r2SCAN+rVV10 gives orthorhombic BaCuInSe3 (Cmcm, #63) (T = 300 K) a cutoff frequency for 50% of the phonon heat transport in 100 nm grains of 48 cm-1 and a cutoff frequency for 90% of the phonon heat transport in 100 nm grains of 109 cm-1.

r2SCAN predicts that orthorhombic NaLa(CO3)2 (Pmc21, #26) (T = 300 K) has a cutoff frequency for 50% of the phonon heat transport in 100 nm grains of 60 cm-1 and a cutoff frequency for 90% of the phonon heat transport in 100 nm grains of 179 cm-1.